First-principles data

## NH<sub>3</sub>* + I* -> NH<sub>2</sub>* + HI* on Mo/Si-terminated tetragonal MoSi<sub>2</sub> (110)
harmonic transition-state theory on rev-vdW-DF2 results
remark: this method missed its lab check on barriers
log10 of the forward rate constant in s⁻¹ (200 °C, per site at unit coverages): -4.2
log10 of the forward rate constant in s⁻¹ (300 °C, per site at unit coverages): -1.4
log10 of the forward rate constant in s⁻¹ (400 °C, per site at unit coverages): 0.6
log10 of the backward rate constant in s⁻¹ (300 °C, per site at unit coverages): 9.2

## CHCHN* → C<sub>2</sub>H<sub>2</sub>* + N* on the Al-terminated Ni<sub>2</sub>Al<sub>3</sub>(10-11) surface
harmonic transition-state theory on rev-vdW-DF2 results
remark: this method missed its lab check on barriers; the surface itself rearranges; a much lower path may exist
log10 of the forward rate constant in s⁻¹ (200 °C): 0.8
log10 of the forward rate constant in s⁻¹ (300 °C): 2.9
log10 of the forward rate constant in s⁻¹ (400 °C): 4.5
log10 of the backward rate constant in s⁻¹ (300 °C, per site at unit coverages): -7.4

## SiH<sub>2</sub>OC(CH<sub>3</sub>)(CHC(CH<sub>3</sub>)(O))* → acac* + SiH<sub>2</sub>* on Rh(100), acac: acetylacetonate
harmonic transition-state theory on rev-vdW-DF2 results
remark: this method missed its lab check on barriers; the saddle is mainly another motion than the bond's breaking; a reactant or product has no intact minimum; further bonds break past the saddle
log10 of the forward rate constant in s⁻¹ (200 °C): 12.2
log10 of the forward rate constant in s⁻¹ (300 °C): 12.2
log10 of the forward rate constant in s⁻¹ (400 °C): 12.3

## the reaction Ti(CH3)Cl3* → Ti(CH2)Cl3* + H* on Si-terminated C54-TiSi2(111) precovered with 17.6 H per nm², 1.36 nm² cell
harmonic transition-state theory on r²SCAN+rVV10//rev-vdW-DF2 results
remark: the same calculation in rev-vdW-DF2 missed its lab check on clean surfaces' barriers; the surface itself rearranges; the layer rearranges into a higher form than its reference, and a lower one may exist; it may split as it lands; the layer has a lower arrangement that the search missed; the search may have missed a lower arrangement of the layer; may include a further rebuilding of the surface; may be too fast, as any rise to the separated fragments isn't counted
log10 of the forward rate constant in s⁻¹ (200 °C): -2.1
log10 of the forward rate constant in s⁻¹ (300 °C): 0.6
log10 of the forward rate constant in s⁻¹ (400 °C): 2.4

## *Ta(CH<sub>3</sub>)<sub>3</sub>(NH)Cl<sub>2</sub> + *H → *Ta(CH<sub>3</sub>)<sub>2</sub>(NH)Cl<sub>2</sub> + *CH<sub>4</sub> step over N-terminated ε-phase TaN(10-11)
harmonic transition-state theory on r²SCAN+rVV10//rev-vdW-DF2 results
remark: the same calculation in rev-vdW-DF2 missed its lab check on barriers; the path may rise further; a lower path, on which other bonds change too, may exist; only an estimate, as no saddle converged
log10 of the forward rate constant in s⁻¹ (200 °C, per site at unit coverages): -6.4
log10 of the forward rate constant in s⁻¹ (300 °C, per site at unit coverages): -2.8
log10 of the forward rate constant in s⁻¹ (400 °C, per site at unit coverages): -0.3
log10 of the backward rate constant in s⁻¹ (300 °C, per site at unit coverages): -12.0

## Rh(CH<sub>2</sub>CHCH<sub>2</sub>)(CO)<sub>2</sub>* ⟶ Rh(CH<sub>2</sub>CHCH)(CO)<sub>2</sub>* + H* on a 20.2 nm⁻² Rh-precovered, Si-terminated RhSi(011) surface (MnP type, b < a < c), supercell area of 1.58 nm²
harmonic transition-state theory on rev-vdW-DF2 results
remark: this method missed its lab check on clean surfaces' barriers; an adsorbed state may be short-lived; it may split as it lands; the barrier may be too high, as the path starts above the reactants' lowest state; may be too fast, as any rise to the separated fragments isn't counted
log10 of the forward rate constant in s⁻¹ (200 °C): 5.9
log10 of the forward rate constant in s⁻¹ (300 °C): 7.3
log10 of the forward rate constant in s⁻¹ (400 °C): 8.3

## elementary step Al(CH<sub>3</sub>CH(CH<sub>2</sub>)CH<sub>3</sub>)2(a) + CuCl(a) → Al(CH<sub>3</sub>CH(CH<sub>2</sub>)CH<sub>3</sub>)2Cl(a) + Cu(a) on Al/Cu-terminated η2-CuAl (001) (axes b < c < a)
harmonic transition-state theory on r²SCAN+rVV10//rev-vdW-DF2 results
remark: the same calculation in rev-vdW-DF2 missed its lab check on barriers
log10 of the forward rate constant in s⁻¹ (200 °C, per site at unit coverages): 9.3
log10 of the forward rate constant in s⁻¹ (300 °C, per site at unit coverages): 9.9
log10 of the forward rate constant in s⁻¹ (400 °C, per site at unit coverages): 10.4
log10 of the backward rate constant in s⁻¹ (300 °C, per site at unit coverages): 11.5

## surface reaction MoI<sub>4</sub>_ads → MoI<sub>3</sub>_ads + I_ads on Mo(110) with 10.7 × 10¹⁴ cm⁻² of preadsorbed H, supercell area of 1.12 nm²
harmonic transition-state theory on r²SCAN+rVV10//rev-vdW-DF2 results
remark: the same calculation in rev-vdW-DF2 missed its lab check on clean surfaces' barriers; it may split as it lands; the barrier may be too high, as the path starts above the reactants' lowest state; may be too fast, as any rise to the separated fragments isn't counted
log10 of the forward rate constant in s⁻¹ (200 °C): 3.2
log10 of the forward rate constant in s⁻¹ (300 °C): 4.8
log10 of the forward rate constant in s⁻¹ (400 °C): 5.9

## dissociation of adsorbed CH<sub>3</sub>F into adsorbed CH<sub>3</sub> and F on the Co/Si-terminated CoSi<sub>2</sub>(110) surface
harmonic transition-state theory on optB88-vdW//rev-vdW-DF2 results
remark: the same calculation in rev-vdW-DF2 missed its lab check on barriers
log10 of the forward rate constant in s⁻¹ (200 °C): 4.5
log10 of the forward rate constant in s⁻¹ (300 °C): 6.0
log10 of the forward rate constant in s⁻¹ (400 °C): 7.0
log10 of the backward rate constant in s⁻¹ (300 °C, per site at unit coverages): -9.6
log10 of the reaction probability per collision from the gas (300 °C): -6.0

## MoF<sub>6</sub>* + H* → MoF<sub>5</sub>* + HF* on Mo<sub>3</sub>Si(110) (Si termination, precovered with 14.8 H per nm²), supercell area of 1.35 nm²
harmonic transition-state theory on RPBE//rev-vdW-DF2 results
remark: the layer rearranges into a higher form than its reference, and a lower one may exist; may be too fast, as any rise to the separated fragments isn't counted
log10 of the forward rate constant in s⁻¹ (200 °C, per site at unit coverages): -8.5
log10 of the forward rate constant in s⁻¹ (300 °C, per site at unit coverages): -4.7
log10 of the forward rate constant in s⁻¹ (400 °C, per site at unit coverages): -2.1

## reaction AlCl* → Al* + Cl* on Al/Cu-terminated θ-CuAl2(101)
harmonic transition-state theory on rev-vdW-DF2 results
remark: this method missed its lab check on barriers
log10 of the forward rate constant in s⁻¹ (200 °C): 8.1
log10 of the forward rate constant in s⁻¹ (300 °C): 8.8
log10 of the forward rate constant in s⁻¹ (400 °C): 9.3
log10 of the backward rate constant in s⁻¹ (300 °C, per site at unit coverages): 9.1
log10 of the reaction probability per collision from the gas (300 °C): 0.0

## reaction Ru(dmbd)(CO)3* → Ru(dmbd)(CO)2* + CO* on Ru(10-15) precovered with 5.9 O per nm², 1.69 nm² cell, dmbd: 2,3-dimethylbutadiene
harmonic transition-state theory on r²SCAN+rVV10//rev-vdW-DF2 results
remark: the same calculation in rev-vdW-DF2 missed its lab check on clean surfaces' barriers; the search may have missed a lower arrangement of the layer; may be too fast, as any rise to the separated fragments isn't counted
log10 of the forward rate constant in s⁻¹ (200 °C): 12.1
log10 of the forward rate constant in s⁻¹ (300 °C): 12.3
log10 of the forward rate constant in s⁻¹ (400 °C): 12.4
log10 of the reaction probability per collision from the gas (300 °C, if the layer doesn't block it): 0.0

## N<sub>2</sub>H<sub>4</sub>(ad) → NH<sub>2</sub>NH(ad) + H(ad) on EtCp/Ir(111) (EtCp precoverage 1.2 × 10¹⁴ cm⁻²), supercell area of 1.61 nm²
harmonic transition-state theory on RPBE//rev-vdW-DF2 results
log10 of the forward rate constant in s⁻¹ (200 °C): 3.8
log10 of the forward rate constant in s⁻¹ (300 °C): 5.2
log10 of the forward rate constant in s⁻¹ (400 °C): 6.2
log10 of the backward rate constant in s⁻¹ (300 °C, per site at unit coverages): 6.7

## cyclo[C(CH<sub>2</sub>CH<sub>3</sub>)CH<sub>2</sub>CH<sub>2</sub>CH<sub>2</sub>CH](a) → cyclo[C(CH<sub>2</sub>CH<sub>3</sub>)CH<sub>2</sub>CH<sub>2</sub>CHCH](a) + H(a) step on a NiAl(100) slab with Al termination
harmonic transition-state theory on optB88-vdW//rev-vdW-DF2 results
remark: the same calculation in rev-vdW-DF2 missed its lab check on barriers
log10 of the forward rate constant in s⁻¹ (200 °C): 5.1
log10 of the forward rate constant in s⁻¹ (300 °C): 6.5
log10 of the forward rate constant in s⁻¹ (400 °C): 7.5
log10 of the backward rate constant in s⁻¹ (300 °C, per site at unit coverages): 2.3
log10 of the reaction probability per collision from the gas (300 °C): 0.0

## dissociation of adsorbed Al(C<sub>2</sub>H<sub>5</sub>)<sub>2</sub>F into adsorbed Al(C<sub>2</sub>H<sub>5</sub>)<sub>2</sub> and F on the Al/Ru-terminated RuAl(110) surface
harmonic transition-state theory on RPBE//rev-vdW-DF2 results
log10 of the forward rate constant in s⁻¹ (200 °C): 8.5
log10 of the forward rate constant in s⁻¹ (300 °C): 9.3
log10 of the forward rate constant in s⁻¹ (400 °C): 9.9
log10 of the backward rate constant in s⁻¹ (300 °C, per site at unit coverages): 12.5
log10 of the reaction probability per collision from the gas (300 °C): -4.3

## reaction TiI4* → TiI3* + I* on Al-terminated γ-TiAl(110) precovered with 17.5 Al per nm², supercell area of 1.37 nm²
harmonic transition-state theory on optB88-vdW//rev-vdW-DF2 results
remark: the same calculation in rev-vdW-DF2 missed its lab check on clean surfaces' barriers; an adsorbed state may be short-lived; it may split as it lands; may be too fast, as any rise to the separated fragments isn't counted; DFT didn't follow the whole path
log10 of the forward rate constant in s⁻¹ (200 °C): 12.0
log10 of the forward rate constant in s⁻¹ (300 °C): 12.1
log10 of the forward rate constant in s⁻¹ (400 °C): 12.1

## dissociation of adsorbed SiH<sub>2</sub>I<sub>2</sub> into adsorbed SiH<sub>2</sub>I and I on PF<sub>3</sub>-precovered Ni/Si-terminated NiSi(111) (2.6 PF<sub>3</sub>/nm²), supercell area of 1.16 nm²
harmonic transition-state theory on RPBE//rev-vdW-DF2 results
remark: it may split as it lands; the layer rearranges into a higher form than its reference, and a lower one may exist; the reactant is unbound in this method, so this means little
log10 of the forward rate constant in s⁻¹ (200 °C): 3.2
log10 of the forward rate constant in s⁻¹ (300 °C): 4.9
log10 of the forward rate constant in s⁻¹ (400 °C): 6.1

## decomposition of SiH<sub>4</sub>* to SiH<sub>3</sub>* + H* over silicon-terminated tetragonal WSi<sub>2</sub>(112) with preadsorbed chlorine (8.0 atoms/nm²), supercell area of 1.24 nm²
harmonic transition-state theory on RPBE//rev-vdW-DF2 results
remark: the surface itself rearranges; the layer rearranges into a lower form than its reference; the layer has a lower arrangement that the search missed; counts from the reactant's rearranged layer; may include a further rebuilding of the surface; the reactant is unbound in this method, so this means little
log10 of the forward rate constant in s⁻¹ (200 °C): -11.6
log10 of the forward rate constant in s⁻¹ (300 °C): -7.6
log10 of the forward rate constant in s⁻¹ (400 °C): -4.8

## the reaction MoP(PF3)* → Mo(PF3)* + P* on Mo/N-terminated β-Mo2N(001)
harmonic transition-state theory on rev-vdW-DF2 results
remark: this method missed its lab check on barriers; the saddle has no imaginary mode on a rigid slab; the barrier may be too low, as DFT didn't follow the whole path
log10 of the forward rate constant in s⁻¹ (200 °C): 2.9
log10 of the forward rate constant in s⁻¹ (300 °C): 4.6
log10 of the forward rate constant in s⁻¹ (400 °C): 5.9
log10 of the backward rate constant in s⁻¹ (300 °C, per site at unit coverages): 5.1

## the reaction HfH(cyclo[CCHCHCHCH])Cp(NH)* → HfH(cyclo[CCHCHCHCH])(Cp)* + NH* on Hf/N-terminated HfN(100)
harmonic transition-state theory on RPBE//rev-vdW-DF2 results
log10 of the forward rate constant in s⁻¹ (200 °C): -7.0
log10 of the forward rate constant in s⁻¹ (300 °C): -3.6
log10 of the forward rate constant in s⁻¹ (400 °C): -1.2
log10 of the backward rate constant in s⁻¹ (300 °C, per site at unit coverages): 9.7

## reaction ScCp2Cl* → Sc(cyclo[CCHCHCHCH])CpCl* + H* on Sc/Si-terminated ScSi(010) (axes c < a < b)
harmonic transition-state theory on RPBE//rev-vdW-DF2 results
log10 of the forward rate constant in s⁻¹ (200 °C): 6.8
log10 of the forward rate constant in s⁻¹ (300 °C): 7.9
log10 of the forward rate constant in s⁻¹ (400 °C): 8.7
log10 of the backward rate constant in s⁻¹ (300 °C, per site at unit coverages): 3.4
log10 of the reaction probability per collision from the gas (300 °C): -5.0

## CFO* → CO* + F* on Pt(111)
harmonic transition-state theory on optB88-vdW//rev-vdW-DF2 results
remark: the same calculation in rev-vdW-DF2 missed its lab check on barriers
log10 of the forward rate constant in s⁻¹ (200 °C): 9.8
log10 of the forward rate constant in s⁻¹ (300 °C): 10.3
log10 of the forward rate constant in s⁻¹ (400 °C): 10.7
log10 of the backward rate constant in s⁻¹ (300 °C, per site at unit coverages): 8.8

## the reaction SiH3Cl* → SiH2Cl* + H* on Si-terminated TaSi2(10-12) precovered with 6.5 I per nm², 1.53 nm² cell
harmonic transition-state theory on rev-vdW-DF2 results
remark: this method missed its lab check on clean surfaces' barriers; the surface itself rearranges; an adsorbed state may be short-lived; the barrier may be far too high, as the path may not begin at the reactant's lowest pose; the layer rearranges into a higher form than its reference, and a lower one may exist; the search may have missed a lower arrangement of the layer; getting through the layer probably has a higher barrier
log10 of the forward rate constant in s⁻¹ (200 °C): 1.1
log10 of the forward rate constant in s⁻¹ (300 °C): 2.8
log10 of the forward rate constant in s⁻¹ (400 °C): 4.0
log10 of the backward rate constant in s⁻¹ (300 °C, per site at unit coverages): 11.8

## reaction Co(iPr-amd)2* → Co(iPr-amd)* + iPr-amd* on Co/Si-terminated CoSi(100) precovered with 5.1 Cl per nm², 1.56 nm² cell, iPr-amd: N,N'-diisopropylacetamidinate
harmonic transition-state theory on optB88-vdW//rev-vdW-DF2 results
remark: the same calculation in rev-vdW-DF2 missed its lab check on clean surfaces' barriers; includes a transfer of charge that depends on the cell, and is probably overstated; the surface itself rearranges; the layer rearranges into a higher form than its reference, and a lower one may exist; a lower path may have been missed; no saddle was found on the path; may be too fast, as any rise to the separated fragments isn't counted
log10 of the forward rate constant in s⁻¹ (200 °C): -7.1
log10 of the forward rate constant in s⁻¹ (300 °C): -4.5
log10 of the forward rate constant in s⁻¹ (400 °C): -2.7